PBEsol ΔSCF on HSE06 geometries run on pseudomorphic Al0.25Ga0.75N on GaN(0001), Ga atom (bonded to 3 N at 1.96 to 2.00 Å; 1.9 Å from the defect's centre; 1.6 Å into the GaN from the interface at the N face (000-1) of GaN) at an N vacancy (charge 0; spin moment 1 μB; 0.9 Å into the GaN from the interface at the N face (000-1) of GaN) in a stack (remark: atoms' shifts narrowly missed their lab check; one small model of the interface; the alloy is an ordered stand-in) finished: Ga 2p binding energy shift due to initial-state effects, relative to the line averaged over the GaN interior before the defect is introduced = 0.32 eV, ΔEB(Ga 2p), final-state component, referred to the average line inside the GaN in the defect-free structure = -0.58 eV
r2SCAN ΔSCF run on Si-I, Zn substitutional neighboring a Ga substitutional, charge -1, atom: Ga with 3 Si at 2.37 Å and 1 Zn at 2.88 Å, part of the defect (remark: such values missed their lab check, which had only other elements; one k-point can split like atoms by about 0.3 eV) finished: initial-state component of the Ga 2p XPS chemical shift, referenced to gallium substituting for silicon in the -1 charge state = 0.78 eV